{"compound": "gaseous NiH(dmamp)", "system": "name: (1-dimethylamino-2-methyl-2-propoxo)hydridonickel", "method": "G0W0@ωB97X-D3(BJ)//ωB97X-D3(BJ)", "remark": "not checked against measurements", "EB of occupied level 13 (numbered from the HOMO, degenerate levels grouped) [eV]": 11.8, "EB of occupied level 14 (numbered from the HOMO, degenerate levels grouped) [eV]": 11.9, "EB of occupied level 15 (numbered from the HOMO, degenerate levels grouped) [eV]": 12.0, "EB of occupied level 16 (numbered from the HOMO, degenerate levels grouped) [eV]": 12.3, "EB of occupied level 17 (numbered from the HOMO, degenerate levels grouped) [eV]": 12.3, "EB of occupied level 18 (numbered from the HOMO, degenerate levels grouped) [eV]": 12.6}
{"compound": "gaseous Zr(NH2)2(NMe2)", "system": "name: diamido(dimethylamido)zirconium", "method": "G0W0@ωB97X-D3(BJ)//ωB97X-D3(BJ)", "remark": "not checked against measurements", "EB of occupied level 13 (numbered from the HOMO, degenerate levels grouped) [eV]": 15.8, "EB of occupied level 14 (numbered from the HOMO, degenerate levels grouped) [eV]": 15.8, "EB of occupied level 15 (numbered from the HOMO, degenerate levels grouped) [eV]": 19.8, "EB of occupied level 16 (numbered from the HOMO, degenerate levels grouped) [eV]": 22.9, "EB of occupied level 17 (numbered from the HOMO, degenerate levels grouped) [eV]": 25.3, "EB of occupied level 18 (numbered from the HOMO, degenerate levels grouped) [eV]": 27.0}
{"compound": "gaseous TiCpBr", "system": "name: bromo(cyclopentadienyl)titanium", "method": "G0W0@ωB97X-D3(BJ)//ωB97X-D3(BJ)", "remark": "not checked against measurements", "EB of occupied level 13 (numbered from the HOMO, degenerate levels grouped) [eV]": 22.5, "EB of occupied level 14 (numbered from the HOMO, degenerate levels grouped) [eV]": 23.1, "EB of occupied level 15 (numbered from the HOMO, degenerate levels grouped) [eV]": 27.5}
{"compound": "gaseous ZrCl3(OtBu)", "system": "name: (tert-butoxo)trichlorozirconium", "method": "G0W0@ωB97X-D3(BJ)//ωB97X-D3(BJ)", "remark": "not checked against measurements", "EB of occupied level 13 (numbered from the HOMO, degenerate levels grouped) [eV]": 16.6, "EB of occupied level 14 (numbered from the HOMO, degenerate levels grouped) [eV]": 19.1, "EB of occupied level 15 (numbered from the HOMO, degenerate levels grouped) [eV]": 23.1, "EB of occupied level 16 (numbered from the HOMO, degenerate levels grouped) [eV]": 24.2, "EB of occupied level 17 (numbered from the HOMO, degenerate levels grouped) [eV]": 24.8, "EB of occupied level 18 (numbered from the HOMO, degenerate levels grouped) [eV]": 24.9}
{"compound": "gaseous Se(CF3)", "system": "name: (trifluoromethyl)selenium", "method": "G0W0@ωB97X-D3(BJ)//ωB97X-D3(BJ)", "remark": "not checked against measurements", "EB of occupied level 13 (numbered from the HOMO, degenerate levels grouped) [eV]": 22.9, "EB of occupied level 14 (numbered from the HOMO, degenerate levels grouped) [eV]": 24.5, "EB of occupied level 15 (numbered from the HOMO, degenerate levels grouped) [eV]": 24.8, "EB of occupied level 16 (numbered from the HOMO, degenerate levels grouped) [eV]": 38.5, "EB of occupied level 18 (numbered from the HOMO, degenerate levels grouped) [eV]": 41.3}
{"compound": "gaseous SiClBr2", "system": "name: dibromochlorosilyl radical", "method": "G0W0@ωB97X-D3(BJ)//ωB97X-D3(BJ)", "remark": "not checked against measurements", "EB of occupied level 13 (numbered from the HOMO, degenerate levels grouped) [eV]": 17.0, "EB of occupied level 14 (numbered from the HOMO, degenerate levels grouped) [eV]": 17.5, "EB of occupied level 15 (numbered from the HOMO, degenerate levels grouped) [eV]": 24.7, "EB of occupied level 16 (numbered from the HOMO, degenerate levels grouped) [eV]": 25.0, "EB of occupied level 17 (numbered from the HOMO, degenerate levels grouped) [eV]": 26.1}
{"compound": "gaseous Ru(allyl)Br(CO)2", "system": "name: (allyl)bromodicarbonylruthenium", "method": "G0W0@ωB97X-D3(BJ)//ωB97X-D3(BJ)", "remark": "not checked against measurements", "EB of occupied level 13 (numbered from the HOMO, degenerate levels grouped) [eV]": 16.6, "EB of occupied level 14 (numbered from the HOMO, degenerate levels grouped) [eV]": 17.3, "EB of occupied level 15 (numbered from the HOMO, degenerate levels grouped) [eV]": 19.3, "EB of occupied level 16 (numbered from the HOMO, degenerate levels grouped) [eV]": 19.6, "EB of occupied level 17 (numbered from the HOMO, degenerate levels grouped) [eV]": 22.3, "EB of occupied level 18 (numbered from the HOMO, degenerate levels grouped) [eV]": 22.6}
{"compound": "gaseous Zr(NMe2)3(O2CH)", "system": "name: tris(dimethylamido)(formato)zirconium", "method": "G0W0@ωB97X-D3(BJ)//ωB97X-D3(BJ)", "remark": "not checked against measurements", "EB of occupied level 13 (numbered from the HOMO, degenerate levels grouped) [eV]": 15.5, "EB of occupied level 14 (numbered from the HOMO, degenerate levels grouped) [eV]": 15.8, "EB of occupied level 15 (numbered from the HOMO, degenerate levels grouped) [eV]": 16.0, "EB of occupied level 16 (numbered from the HOMO, degenerate levels grouped) [eV]": 16.8, "EB of occupied level 17 (numbered from the HOMO, degenerate levels grouped) [eV]": 19.7, "EB of occupied level 18 (numbered from the HOMO, degenerate levels grouped) [eV]": 19.9}
{"compound": "gaseous Ir(MeCp)(chd)", "system": "name: (1,3-cyclohexadiene)(methylcyclopentadienyl)iridium", "method": "G0W0@ωB97X-D3(BJ)//ωB97X-D3(BJ)", "remark": "not checked against measurements", "EB of occupied level 13 (numbered from the HOMO, degenerate levels grouped) [eV]": 13.8, "EB of occupied level 14 (numbered from the HOMO, degenerate levels grouped) [eV]": 14.5, "EB of occupied level 15 (numbered from the HOMO, degenerate levels grouped) [eV]": 14.9, "EB of occupied level 16 (numbered from the HOMO, degenerate levels grouped) [eV]": 16.1, "EB of occupied level 17 (numbered from the HOMO, degenerate levels grouped) [eV]": 16.8, "EB of occupied level 18 (numbered from the HOMO, degenerate levels grouped) [eV]": 17.8}
{"compound": "gaseous W(CO)4(OH2)", "system": "name: aquatetracarbonyltungsten", "method": "G0W0@ωB97X-D3(BJ)//ωB97X-D3(BJ)", "remark": "not checked against measurements", "EB of occupied level 13 (numbered from the HOMO, degenerate levels grouped) [eV]": 18.8, "EB of occupied level 14 (numbered from the HOMO, degenerate levels grouped) [eV]": 21.8, "EB of occupied level 15 (numbered from the HOMO, degenerate levels grouped) [eV]": 33.0, "EB of occupied level 16 (numbered from the HOMO, degenerate levels grouped) [eV]": 34.0, "EB of occupied level 17 (numbered from the HOMO, degenerate levels grouped) [eV]": 35.1}
{"compound": "gaseous AuCl(C2H4)", "system": "name: chloro(ethylene)gold", "method": "G0W0@ωB97X-D3(BJ)//ωB97X-D3(BJ)", "remark": "not checked against measurements", "EB of occupied level 13 (numbered from the HOMO, degenerate levels grouped) [eV]": 21.1, "EB of occupied level 14 (numbered from the HOMO, degenerate levels grouped) [eV]": 23.4, "EB of occupied level 15 (numbered from the HOMO, degenerate levels grouped) [eV]": 26.2}
{"compound": "gaseous Rh(PF3)3", "system": "name: tris(trifluorophosphine)rhodium", "method": "G0W0@ωB97X-D3(BJ)//ωB97X-D3(BJ)", "remark": "not checked against measurements", "EB of occupied level 13 (numbered from the HOMO, degenerate levels grouped) [eV]": 16.3, "EB of occupied level 14 (numbered from the HOMO, degenerate levels grouped) [eV]": 16.6, "EB of occupied level 15 (numbered from the HOMO, degenerate levels grouped) [eV]": 17.5, "EB of occupied level 16 (numbered from the HOMO, degenerate levels grouped) [eV]": 18.6, "EB of occupied level 17 (numbered from the HOMO, degenerate levels grouped) [eV]": 19.1, "EB of occupied level 18 (numbered from the HOMO, degenerate levels grouped) [eV]": 19.5}
{"compound": "gaseous GeCl3(OiPr)", "system": "name: trichloro(isopropoxy)germane", "method": "G0W0@ωB97X-D3(BJ)//ωB97X-D3(BJ)", "EB of occupied level 13 (numbered from the HOMO, degenerate levels grouped) [eV]": 16.6, "EB of occupied level 14 (numbered from the HOMO, degenerate levels grouped) [eV]": 18.6, "EB of occupied level 15 (numbered from the HOMO, degenerate levels grouped) [eV]": 20.0}
{"compound": "gaseous Co(allyl)(CO)2", "system": "name: (allyl)dicarbonylcobalt", "method": "G0W0@ωB97X-D3(BJ)//ωB97X-D3(BJ)", "remark": "not checked against measurements", "EB of occupied level 13 (numbered from the HOMO, degenerate levels grouped) [eV]": 18.9, "EB of occupied level 14 (numbered from the HOMO, degenerate levels grouped) [eV]": 22.0, "EB of occupied level 15 (numbered from the HOMO, degenerate levels grouped) [eV]": 25.7, "EB of occupied level 16 (numbered from the HOMO, degenerate levels grouped) [eV]": 34.5}
{"compound": "gaseous RuMeF2", "system": "name: difluoro(methyl)ruthenium", "method": "G0W0@ωB97X-D3(BJ)//ωB97X-D3(BJ)", "remark": "not checked against measurements", "EB of occupied level 13 (numbered from the HOMO, degenerate levels grouped) [eV]": 15.6, "EB of occupied level 14 (numbered from the HOMO, degenerate levels grouped) [eV]": 16.0, "EB of occupied level 15 (numbered from the HOMO, degenerate levels grouped) [eV]": 16.1, "EB of occupied level 16 (numbered from the HOMO, degenerate levels grouped) [eV]": 16.6, "EB of occupied level 17 (numbered from the HOMO, degenerate levels grouped) [eV]": 22.7, "EB of occupied level 18 (numbered from the HOMO, degenerate levels grouped) [eV]": 34.9}
{"compound": "gaseous GeMe(OMe)2", "system": "name: dimethoxo(methyl)germanium", "method": "G0W0@ωB97X-D3(BJ)//ωB97X-D3(BJ)", "remark": "not checked against measurements", "EB of occupied level 13 (numbered from the HOMO, degenerate levels grouped) [eV]": 15.5, "EB of occupied level 14 (numbered from the HOMO, degenerate levels grouped) [eV]": 15.8, "EB of occupied level 15 (numbered from the HOMO, degenerate levels grouped) [eV]": 17.5, "EB of occupied level 16 (numbered from the HOMO, degenerate levels grouped) [eV]": 22.0, "EB of occupied level 17 (numbered from the HOMO, degenerate levels grouped) [eV]": 22.9, "EB of occupied level 18 (numbered from the HOMO, degenerate levels grouped) [eV]": 30.3}
{"compound": "gaseous [CuBr]2", "system": "name: copper monobromide dimer", "method": "G0W0@ωB97X-D3(BJ)//ωB97X-D3(BJ)", "remark": "not checked against measurements", "EB of occupied level 13 (numbered from the HOMO, degenerate levels grouped) [eV]": 12.9, "EB of occupied level 14 (numbered from the HOMO, degenerate levels grouped) [eV]": 23.5}
{"compound": "gaseous RuCl2", "system": "name: ruthenium dichloride", "method": "G0W0@ωB97X-D3(BJ)//ωB97X-D3(BJ)", "remark": "not checked against measurements", "EB of occupied level 13 (numbered from the HOMO, degenerate levels grouped) [eV]": 24.5, "EB of occupied level 14 (numbered from the HOMO, degenerate levels grouped) [eV]": 25.0}
{"compound": "gaseous Cu(acac)", "system": "name: (acetylacetonato)copper", "method": "G0W0@ωB97X-D3(BJ)//ωB97X-D3(BJ)", "remark": "not checked against measurements", "EB of occupied level 13 (numbered from the HOMO, degenerate levels grouped) [eV]": 14.5, "EB of occupied level 14 (numbered from the HOMO, degenerate levels grouped) [eV]": 15.0, "EB of occupied level 15 (numbered from the HOMO, degenerate levels grouped) [eV]": 16.0, "EB of occupied level 16 (numbered from the HOMO, degenerate levels grouped) [eV]": 16.3, "EB of occupied level 17 (numbered from the HOMO, degenerate levels grouped) [eV]": 17.4, "EB of occupied level 18 (numbered from the HOMO, degenerate levels grouped) [eV]": 19.2}
{"compound": "gaseous In(MeCp)Me", "system": "name: methyl(methylcyclopentadienyl)indium", "method": "G0W0@ωB97X-D3(BJ)//ωB97X-D3(BJ)", "remark": "not checked against measurements", "EB of occupied level 13 (numbered from the HOMO, degenerate levels grouped) [eV]": 14.5, "EB of occupied level 14 (numbered from the HOMO, degenerate levels grouped) [eV]": 16.4, "EB of occupied level 15 (numbered from the HOMO, degenerate levels grouped) [eV]": 17.3, "EB of occupied level 16 (numbered from the HOMO, degenerate levels grouped) [eV]": 17.7, "EB of occupied level 17 (numbered from the HOMO, degenerate levels grouped) [eV]": 21.0, "EB of occupied level 18 (numbered from the HOMO, degenerate levels grouped) [eV]": 21.3}
{"compound": "gaseous NbO(OMe)2", "system": "name: dimethoxooxoniobium", "method": "G0W0@ωB97X-D3(BJ)//ωB97X-D3(BJ)", "remark": "not checked against measurements", "EB of occupied level 13 (numbered from the HOMO, degenerate levels grouped) [eV]": 26.5, "EB of occupied level 14 (numbered from the HOMO, degenerate levels grouped) [eV]": 30.5}
{"compound": "gaseous MoCl5(py)", "system": "name: pentachloro(pyridine)molybdenum", "method": "G0W0@ωB97X-D3(BJ)//ωB97X-D3(BJ)", "remark": "not checked against measurements", "EB of occupied level 13 (numbered from the HOMO, degenerate levels grouped) [eV]": 13.5, "EB of occupied level 14 (numbered from the HOMO, degenerate levels grouped) [eV]": 13.5, "EB of occupied level 15 (numbered from the HOMO, degenerate levels grouped) [eV]": 13.5, "EB of occupied level 16 (numbered from the HOMO, degenerate levels grouped) [eV]": 13.7, "EB of occupied level 17 (numbered from the HOMO, degenerate levels grouped) [eV]": 13.7, "EB of occupied level 18 (numbered from the HOMO, degenerate levels grouped) [eV]": 14.0}
{"compound": "gaseous RuFCl2", "system": "name: dichlorofluororuthenium", "method": "G0W0@ωB97X-D3(BJ)//ωB97X-D3(BJ)", "remark": "not checked against measurements", "EB of occupied level 13 (numbered from the HOMO, degenerate levels grouped) [eV]": 13.7, "EB of occupied level 14 (numbered from the HOMO, degenerate levels grouped) [eV]": 13.9, "EB of occupied level 15 (numbered from the HOMO, degenerate levels grouped) [eV]": 13.9, "EB of occupied level 16 (numbered from the HOMO, degenerate levels grouped) [eV]": 14.5, "EB of occupied level 17 (numbered from the HOMO, degenerate levels grouped) [eV]": 14.7, "EB of occupied level 18 (numbered from the HOMO, degenerate levels grouped) [eV]": 15.0}
{"compound": "gaseous RuMeCl", "system": "name: chloro(methyl)ruthenium", "method": "G0W0@ωB97X-D3(BJ)//ωB97X-D3(BJ)", "remark": "not checked against measurements; a ground state's spin is unsure", "EB of occupied level 13 (numbered from the HOMO, degenerate levels grouped) [eV]": 14.5, "EB of occupied level 14 (numbered from the HOMO, degenerate levels grouped) [eV]": 22.0, "EB of occupied level 15 (numbered from the HOMO, degenerate levels grouped) [eV]": 23.9}
{"compound": "gaseous Nb(NtBu)Br", "system": "name: bromo(tert-butylimido)niobium", "method": "G0W0@ωB97X-D3(BJ)//ωB97X-D3(BJ)", "remark": "not checked against measurements", "EB of occupied level 13 (numbered from the HOMO, degenerate levels grouped) [eV]": 15.3, "EB of occupied level 14 (numbered from the HOMO, degenerate levels grouped) [eV]": 17.6, "EB of occupied level 15 (numbered from the HOMO, degenerate levels grouped) [eV]": 22.3, "EB of occupied level 16 (numbered from the HOMO, degenerate levels grouped) [eV]": 22.6, "EB of occupied level 17 (numbered from the HOMO, degenerate levels grouped) [eV]": 22.9, "EB of occupied level 18 (numbered from the HOMO, degenerate levels grouped) [eV]": 26.6}